Within transition-state theory on r2SCAN+rVV10, HfCl4 adsorbed on a full inhibitor layer of 3-hexyne (bound by hexyne → C6H9* + ½ H2; 3.3 per nm²) on pristine Mo(110) (1.54 nm² surface unit cell) (remark: not checked against measurements; with estimated vibrations) is found to have a Arrhenius activation energy of molecular desorption (250 °C) of 0.41 eV, a log10 of the prefactor of molecular desorption in s⁻¹ (250 °C) of 16.5, a log10 of the rate constant of molecular desorption in s⁻¹ (150 °C) of 11.6 and a log10 of the rate constant of molecular desorption in s⁻¹ (250 °C) of 12.5.
MoO2Cl2 adsorbed on a full inhibitor layer of 1,2,4-triazole (bound by triazole + NH2* → C2H2N3* + NH3; 3.4 per nm²) on amorphous Si<sub>3</sub>N<sub>4</sub> with surface densities of 4.3 NH<sub>2</sub> and 4.3 NH per nm² (1.16 nm² surface unit cell) was studied in transition-state theory on ωB97M-V//r2SCAN+rVV10 (remark: not checked against measurements; one patch of a glass that a learned potential made; the slab has a lower form; with estimated vibrations), where its Arrhenius activation energy of molecular desorption (400 °C) equals 1.29 eV, its log10 of the rate constant of molecular desorption in s⁻¹ (250 °C) equals 5.2, its log10 of the rate constant of molecular desorption in s⁻¹ (400 °C) equals 8.0 and its log10 of the rate constant of molecular desorption in s⁻¹ (550 °C) equals 9.8.